Calculated properties

RPBE ΔSCF on r2SCAN+rVV10 geometries gives a Mo atom (in C6MoO6; bonded to 6 C, and to 2 Ta of the surface) of reacted Mo(CO)6 (split into C5MoO5 (on Ta) and CO (on Ta)) on bare θ-TaN(0001), ending in Ta (1.12 nm⁻² coverage) (remark: not checked against measurements; the surface is metastable, as it has a lower form; other products may be lower; less sure for a transition metal in a compound) a core-level Mo 3d5/2 binding-energy shift (relative to Mo bonded to 6 C in gaseous hexacarbonylmolybdenum, after adding the adsorbate-free surface's work function) of -1.79 eV. r2SCAN meta-GGA gives an O atom (bonded to 2 Ga and 2 Zn at 1.86 to 2.24 Å) in amorphous Ga-Zn-O with Ga:Zn = 2:1 (defect-free, melt-quenched sample 3) (remark: such values missed their lab check; a learned potential made the glass) a quadrupole coupling C_Q of ¹⁷O of 3.40 MHz and a field-gradient asymmetry η of 0.05. binary-encounter-Bethe (BEB) theory on G0W0 levels//ωB97X-D3(BJ) gives gaseous Zn(OSiH3) (name: (siloxo)zinc) (remark: not checked against measurements) a total electron-impact ionization cross section at 10 eV of 0.0987 Å², a total electron-impact ionization cross section at 12 eV of 0.511 Å², a total electron-impact ionization cross section at 15 eV of 1.63 Å², a total electron-impact ionization cross section at 20 eV of 3.55 Å², a total electron-impact ionization cross section at 30 eV of 6.17 Å² and a total electron-impact ionization cross section at 50 eV of 8.32 Å². HSE06 on r2SCAN geometries predicts that an O atom (bonded to 2 Ga and 1 Zn; 3.39 Å from the defect) at interstitial H (charge +1; as a hydroxyl; nearest metals Ga at 2.5 Å, Ga at 2.5 Å, Ga at 2.8 Å, Ga at 2.8 Å and In at 3.0 Å) in amorphous mixed oxide of indium, gallium and zinc in the atomic proportions 1:4:1 (remark: such values missed their lab check; a learned potential made the glass) has a quadrupole coupling C_Q of ¹⁷O of 4.22 MHz. binary-encounter-Bethe (BEB) theory on G0W0 levels//ωB97X-D3(BJ) predicts that gaseous CuF(NH2) (name: amidofluorocopper) (remark: not checked against measurements) has an electron-impact ionization rate coefficient (Maxwellian electrons, kT = 2 eV) of 9.4e-17 m³/s, an electron-impact ionization rate coefficient (Maxwellian electrons, kT = 3 eV) of 9.2e-16 m³/s, an electron-impact ionization rate coefficient (Maxwellian electrons, kT = 5 eV) of 6.8e-15 m³/s and an electron-impact ionization rate coefficient (Maxwellian electrons, kT = 10 eV) of 3.9e-14 m³/s. DD-RSH-CAM gives a Pb_Sc center in monoclinic ordered Sc0.125Al0.875N [No. 8] (alloy with ordered site occupancies) (remark: a charge may not be stable; this method missed its lab check on levels) a zero phonon line (hole capture at charge 0) of 4.36 eV, a relaxation energy (hole capture at charge 0) of 0.95 eV, a mean phonon energy (hole capture at charge 0) of 74 meV, a lower bound on the Huang Rhys factor (hole capture at charge 0) of 12.9, a classical barrier to nonradiative capture (hole capture at charge 0) of 3.05 eV and an emission peak if radiative (hole capture at charge 0) of 3.41 eV. DD-r2SCAN predicts that a C_O center in A-type La2O3 (net spin moment: 1 μB for charge +5, 0 μB for charge +4, metastable defect configuration for charge +5) (remark: it has rearranged away from the named sites; one charge is never the lowest (negative U); an unsure charge correction; the host itself traps this carrier about as well) has a transition level above valence band (+5/+4) of 1.04 eV and a transition level below conduction band (+5/+4) of 4.99 eV. HSE06 on r2SCAN+rVV10 geometries predicts that zinc blende AlN co-doped with 12.5% Mg and 4.17% W on the cation sites (zero stress, one Al40Mg6W2N48 special quasirandom structure (SQS)) (remark: this method missed its lab check) has a calculated band gap (counting any defect levels) of 2.1 eV. r2SCAN+rVV10 gives Mg4 cluster on Ag(111) (lowest-energy structure found, unreacted with the surface) (remark: this method missed its lab check) a binding energy per atom against isolated adatoms (positive if bound) of 0.14 eV, an energy to detach one atom as an isolated adatom of 0.15 eV, an energy per atom relative to the bulk metal of 0.14 eV, a binding energy per atom against free atoms (positive if bound) of 1.68 eV and an energy to split into adsorbed clusters of 2 and 2 atoms of 0.41 eV. rev-vdW-DF2 predicts that the reaction CH3OH* → CH3O* + H* on Al/Cu-terminated θ-CuAl2(101) has a O-H distance in the transition state (breaking bond) of 1.38 Å, a magnitude of the transition state's imaginary frequency (rigid slab) of 1126 cm-1, a net Bader charge on the adsorbate in the transition state of -0.63 e and a zero-point correction to the forward barrier of -0.20 eV. r2SCAN meta-GGA gives a regular Ge-Ge bond near the nitrided GeO2/Ge(001) interface (1.1 Å into the Ge from interface 2, at a site bonded to 3 Ge + 1 N, Fermi level at the VBM of Ge) (remark: one site in one model; not checked against measurements) a formation energy from the neutral site as built (charge +2) of 1.45 eV and a formation energy from the neutral site as built (charge 0) of 0.00 eV. DFT (PBEsol) gives the band of the bend of OH bonded to Hf and two Zr (mixed with the bend of OH bonded to two Zr; the higher in wavenumber of 2 such; one mode per cell) at the reacting site after the step O-H* + HfCl4 → O-HfCl3* + HCl on hydroxylated m-ZrO2(001) with 7.5 bridging OH/nm² (slab model with a cell area of 1.1 nm²) (remark: not checked against measurements; the product may have lower forms) an infrared intensity (per cell, field normal to the surface) of 40 km/mol.